Computed values

Task: estimate the r²SCAN on HSE06 geometries result for Cr at the In position (CrIn) in bixbyite indium oxide (charge +2, spin 1/2, on the In site with 6 O at a mean 2.19 Å, about C2 symmetry, nucleus: In with 6 O at 2.10 to 2.47 Å, 3.46 Å from the atom with the most spin, mean of 2 alike) (remark: the isotropic part lacks core polarization).
Answer: isotropic ¹¹⁵In hyperfine coupling a 36.1 MHz and axial ¹¹⁵In hyperfine coupling b (A∥ = a + 2b) 0.91 MHz